Calculated properties

DFT (r2SCAN) run on SmScGe in I4/mmm, #139 finished: net moment without 4f moments = 0.97 μB per formula unit, magnetisation without 4f moments = 0.16 T, spin polarisation at Fermi level percent without 4f moments = 45